| formula | symmetry | theory | absorption of a small sphere in water (400 to 700 nm) [μm²/μm³] | absorption of a small sphere in water (700 to 1350 nm) [μm²/μm³] |
|---|---|---|---|---|
| SnCo₃N | #227 | DFT-r2SCAN | 13 | 4.1 |